Computed values

compound & space group & system & functional & remark & result \\
\hline
monoclinic HfO2 & P21/c & C on O's site next to Si on Hf's site, charge +3, spin 1/2, on the O site with 3 Hf at a mean 2.08 Å, about C1 symmetry, nucleus: Hf with 7 O at 2.02 to 2.32 Å, 3.35 Å from the atom with the most spin & r2SCAN on HSE06 geometries & - & atomic spin population (Voronoi partitioning) 0.009 electrons \\
Nb (niobium) & Im-3m & vacancy-mediated jump of one Ag solute atom into an adjacent vacant Nb site, jump vector (0.5, 0.5, 0.5) in fractional coordinates, jump length 2.86 Å & r2SCAN & not checked against measurements & migration energy Em 0.95 eV \\
bare Ru(0001) surface & - & reaction Ru(EtCp)(NC4H4) → C11H12NRu* + H* (by C-H scission; Ru(EtCp)(NC4H4) = (ethylcyclopentadienyl)(pyrrolyl)ruthenium) at a full inhibitor layer of bis(dimethylamino)dimethylsilane (bound by SiMe2(NMe2)2 → SiC6H17N2* + ½ H2; 1.9 per nm²), 10 Pa gas pressure, 1.57 nm² cell & transition-state theory on rev-vdW-DF2//r2SCAN+rVV10 & not checked against measurements; an unconfirmed saddle; with estimated vibrations & Arrhenius Ea of the reaction from the adsorbed state at 250 °C 1.29 eV; base-10 logarithm of the unimolecular rate constant from the adsorbed state in s⁻¹ at 250 °C 0.2; log10 of the reverse rate constant in s⁻¹ at 250 °C 8.3; log10 of the reaction probability at 250 °C -12.6 \\
electron-impact ion-pair formation from gas-phase FeOCl2 giving FeCl2⁺ and O⁻ & - & - & r2SCAN-D4//ωB97X-D3(BJ) & not checked against measurements & thermochemical threshold at 0 K 11.36 eV \\
polar orthorhombic HfO2 whose cation sites are 6.25% La and 6.25% Sc, with 3.12% of the O sites vacant to compensate & - & cell and ions relaxed to zero stress, single Hf28La2Sc2O62 SQS cell & LDA & - & mean static dielectric constant at fixed strain 22.1; ε11^S (static, a = long axis) 20.0; ε22^S (static) 22.7; κ along the polar axis c (static, fixed strain) 23.7 \\
amorphous TiO2 with 4.1 OH per nm² & - & reaction [C5H5N]H* + HfCl4 → [C5H5N]HfCl3* + HCl at a full inhibitor layer of pyridine (bound by pyridine + H* → C5H6N*; 1.4 per nm²), 1.46 nm² cell & rev-vdW-DF2//r2SCAN+rVV10 & not checked against measurements; one patch of a glass that a learned potential made; the reference layer relaxed to a lower form & reaction energy from the separated reactants to the separated products -0.81 eV \\
an adlayer of atomic C on Si-terminated CoSi2(111) & - & 1.12 nm² cell & RPBE//rev-vdW-DF2 & not checked against measurements; the surface itself rearranges; lies above a mixture of thinner and denser layers in rev-vdW-DF2 & mean reaction energy per adsorbate for forming the adlayer from CH4(g) and H2(g), at 3.6 nm⁻² 3.01 eV; mean reaction energy per adsorbate for forming the adlayer from CH4(g) and H2(g), at 5.4 nm⁻² 2.99 eV; mean reaction energy per adsorbate for forming the adlayer from CH4(g) and H2(g), at 8.1 nm⁻² 2.92 eV \\
rearrangement of adsorbed Ta(NH)Br to adsorbed Ta(HBr)N on the N-terminated (10-11) surface of ε-TaN & - & - & rev-vdW-DF2 & - & breaking N-H bond distance at the TS 2.39 Å; length of the forming Br-H bond in the transition state 1.48 Å; modulus of the imaginary harmonic frequency of the transition structure on a rigid slab 130 cm^-1; net charge on the adsorbate at the saddle point (Bader partitioning) -0.02 e; ZPVE correction to the forward barrier height -0.15 eV \\
exchange equilibrium [PtCl5(OH)]^2- + Cl^- + H^+ <=> [PtCl6]^2- + H2O in aqueous medium & - & - & PBE0-D3(BJ)/SMD//B3LYP-D4 with 12 explicit outer waters & not checked against measurements, and ωB97M-V/SMD's mean absolute error on binding constants is 1.8 log units & log10 equilibrium constant (25 °C) 3.4 \\
CNH2 on Al-terminated Al3Ta(110) & - & - & optB88-vdW//rev-vdW-DF2 & the same calculation in rev-vdW-DF2 missed its lab check & energy of formation from CH4(g), NH3(g) and H2(g) 1.99 eV \\
gaseous MoPhF5 & - & name: pentafluoro(phenyl)molybdenum & ωB97M-V without VV10//ωB97X-D3(BJ) & not checked against measurements & orientationally averaged static electronic polarizability 18.3 Å3 \\
H in bcc Mo (at the Σ13 (431)[-111] STGB) & - & solute concentration per unit boundary area: 0.99 nm⁻² & RPBE & the same calculation in r2SCAN missed its lab check & min. E_seg, E(most stable segregation site) − E(most stable site in bulk Mo) -0.73 eV \\
rutile tin dioxide & - & Al substituting for Sn (Al(Sn)), charge 0, spin 1/2, about C2v symmetry, nucleus: O with 1 Al at 1.95 Å and 2 Sn at 2.06 to 2.07 Å, 2.74 Å from the atom with the most spin, mean of 4 alike & r2SCAN on HSE06 geometries & in a test radical the isotropic part was over 25% off the all-electron value & isotropic ¹⁷O hyperfine constant A_iso -6.47 MHz; b(¹⁷O) in A∥ = a + 2b -8.94 MHz \\
bixbyite In2O3 & Ia-3 & C on O's site next to a vacancy of O, charge +1, spin 1/2, about C1 symmetry, nucleus: O with 4 In at 2.15 to 2.30 Å, 2.95 Å from the atom with the most spin & r2SCAN on HSE06 geometries & this charge is never the stable one; in a test radical the isotropic part was over 25% off the all-electron value & isotropic ¹⁷O hyperfine constant A_iso -25.6 MHz; b(¹⁷O) in A∥ = a + 2b -8.80 MHz \\
amorphous As2Se3 & - & reaction As-As + H2O → As-OH + H-As of one molecule with one As-As bond, lowest found in a search over such bonds & PBE0-D3(BJ) on r2SCAN+rVV10 geometries & the same calculation in r2SCAN+rVV10 missed its lab check on reaction energies; a learned potential made the glass & product-state energy with the free molecule plus empty glass as the zero of energy (negative = more stable) 0.36 eV \\
single N-for-O substitution in an amorphous oxide with cation composition In:Ga:Zn = 2:1:1 & - & O site, pre-defect bonds 1.92/2.02 Å to Zn and 2.09/2.15 Å to In, EF = EC, vs. ½N2 and ½O2 & DD-PBE0 & a learned potential made the glass; not checked against measurements, and a related check on crystals missed; a single hole may be bound too weakly; one site in one model & formation energy of the defect in the 0 charge state 4.86 eV \\
pristine Al(111) & - & surface Al atom (bonded to 6 Al, and to Cl and Mo of the adsorbate; 0.3 Å above the adsorbate-free surface's top heavy atom) beside the adsorbed product of the step MoOCl4 → MoOCl3* + Cl*, coverage = 0.91/nm2 & r2SCAN+rVV10 & the product may have lower forms & smallest bond length d(Al–Al) 2.80 Å; max. Al-Al bond distance 2.91 Å; d(Al–Cl_ads) 2.34 Å; d(Al–Mo_ads) 2.90 Å \\
wurtzite aluminum nitride & - & Mo substituting for Al (Mo(Al)), defects of charge +3, no scattering by free electrons or holes, mean over crystal directions & HSE06 (partly with r2SCAN force constants) + T-matrix and Boltzmann transport & the same calculation in r2SCAN missed its lab check on dopants that give free carriers; the defect's scattering is probably a little low; from a small supercell, whose images affect the defect strongly & number density of defects degrading the 300 K lattice thermal conductivity by 10% 3.2e+18 cm^-3; number density of defects degrading the 300 K lattice thermal conductivity by 50% 4.3e+19 cm^-3 \\
monoclinic (P21/c) HfO2 with Lu on 6.25% of the cation sites and Ta on 6.25% of the cation sites & - & stress-free, one quasi-random Hf28Lu2Ta2O64 cell & LDA & not checked against measurements & calculated band-gap energy (counting any defect levels) 3.58 eV \\
rhombohedral antimony(III) telluride & R-3m & Na interstitial (Na(i)), chemical potentials referenced to the elemental phases & HSE06 & an unsure finite-size correction; a lower state may be missing; not checked against measurements & energy of defect formation with the Fermi level at the gap centre -0.73 eV; equilibrium charge state for a mid-gap Fermi level 1 e; E_f(q = +1, EF = E_VBM) -0.95 eV \\
process e⁻ + LaCl3(OH2) → LaCl3⁻ + H2O (DEA, gas phase) & - & - & B2GP-PLYP-D3(BJ)//ωB97X-D3(BJ) & not checked against measurements & thermochemical threshold at 0 K -0.43 eV \\
diamond cubic Si & Fd-3m & C on Si's site next to Zn on Si's site, charge 0, spin 1, about C3v symmetry, nucleus: Zn with 1 C at 2.08 Å and 3 Si at 2.55 to 2.56 Å, part of the defect, 2.55 Å from the atom with the most spin & r2SCAN on HSE06 geometries & - & quadrupole coupling constant of ⁶⁷Zn -31.2 MHz; atomic spin population (Voronoi partitioning) 0.199 electrons \\
otherwise H-covered InN(0001)-(2×2) N-adatom surface & - & reaction NH2* + H* → NH3(g) (recombinative desorption) at an adatom and the nearest rest atom (N-H and In-NH2), 1.30 nm² surface cell & RPBE//r2SCAN+rVV10 & r2SCAN+rVV10 missed its lab check on barriers; a structure isn't fully relaxed & ΔE‡_overall, largest rise from any state to a subsequent one, desorption step included 1.91 eV \\
the gas-phase dissociative ionization e⁻ + CaMe → Ca⁺ + CH3 + 2 e⁻ & - & - & r2SCAN-D4//ωB97X-D3(BJ) & not checked against measurements & thermochemical threshold at 0 K 7.51 eV \\
pristine Ta(110) & - & ordered monolayer of the phosphonic acid C10H6F17O3P (R-PO(OH)2 → RPO3H* + ½ H2, R = 1H,1H,2H,2H-perfluorodecyl), 3.26 molecules/nm², 1 per cell & rev-vdW-DF2 & not checked against measurements & grafting energy per molecule from the vapour onto the ungrafted surface (favourable when negative) -3.47 eV; SAM formation energy per area vs the unfunctionalized surface and gas-phase precursor (favorable when negative) -11.3 eV/nm²; surface work function prior to functionalisation 4.95 eV \\
ZrO2 in the antipolar Pbca structure, dual-substituted on the cation sublattice with 6.25% Gd and 6.25% Ta & - & cell and ions relaxed to zero stress, single Zr28Gd2Ta2O64 SQS cell & LDA & not checked against measurements & ΔE relative to the polar Pca2_1 phase -13.9 meV per formula unit \\
6-layer stack of H-MoTe2 in AbA BcB CaC AbA BcB CaC stacking & - & sites labeled bottom to top, uppercase for anions and lowercase for cations & rev-vdW-DF2 & not checked against measurements & calculated band-gap energy 0.70 eV \\
F in place of one Cu atom 1.8 Å below the Cu(100) surface & - & - & rev-vdW-DF2 & this method missed its lab check on pure metals; metastable, as the impurity lies over 1 eV lower away from the site & incorporation energy of F in place of Cu (F supplied by gaseous HF minus ½ H2, displaced atom going to crystalline Cu) 1.81 eV; solute segregation energy (zero at the corresponding site 5.4 Å deep, negative where this site is more stable) -0.03 eV \\
initially clean α-Al2O3(0001) surface after adsorption of 5.1 HCl molecules per nm² & - & removal of one surface atom as H2O(g), 1.37 nm² surface cell & rev-vdW-DF2//r2SCAN+rVV10 & not checked against measurements; an upper bound & lowest removal energy found among the sites, with any ligands supplied by the surface 2.36 eV \\
homogeneous gas-phase conversion of WF6 to W(N(CH3)2)F5 by ligand exchange with Al(N(CH3)2)3 releasing Al(N(CH3)2)2F & - & - & PW6B95-D3(BJ)//ωB97X-D3(BJ) & not checked against measurements & TS enthalpy at 298 K relative to separated reactants (singlet pathway, step 1 of 2) -11.8 kJ mol⁻¹ \\
pristine Ir(111) & - & C atom (bonded to 2 H, O and C; one of 4 alike) of intact adsorbed Si(OEt)4, coverage = 0.98/nm2 & PBEsol ΔSCF on r2SCAN+rVV10 geometries & not checked against measurements & core-level C 1s binding-energy shift (relative to C bonded to 2 H, O and C in gaseous Si(OEt)4, after adding the adsorbate-free surface's work function) -0.35 eV \\
h-BN monolayer, free-standing, with a 21.8° tilt grain boundary of 5- and 7-membered rings with like-atom N-N bonds, and one Cr atom & - & - & HSE06+rVV10 on r2SCAN+rVV10 geometries & not checked against measurements; a trap on the path costs more to leave; from below, a trap on the path costs more to leave & penetration barrier from above, relative to the landing site 1.45 eV; activation energy for passing through the sheet from below, starting from the landing site 1.43 eV \\